Computed values

Within PBEsol, Co₂PtNi₄ in #44 is found to have an a of 2.539 Å, a lattice constant b of 3.497 Å, a c-axis lattice parameter of 17.63 Å, a density ρ of 11.62 g/cm³, a mean nearest-neighbour (NN) spacing of 2.428 Å and a shortest interatomic distance of 2.395 Å.
Neutral Ni on the Cu site (NiCu) (site 2 of 4) in Pt₂NiCu₉ in #65 (24-atom cell, from the pure elements) was studied in PET-OMat-S (machine-learned potential), where its defect formation enthalpy ΔH_f equals 0.2 eV.
Al substituting for Ni in MoNi2Cu in P4/mmm (1 in 16) was studied in r2SCAN, where its D(E) averaged from about 0.4 eV below to about 0.4 eV above E_F equals 0.698 states/eV per atom.
As substituting for Pt in A15 Mo3Pt in Pm-3n (1 in 8) was studied in PBEsol, where its substitutional energy equals 0.0 eV.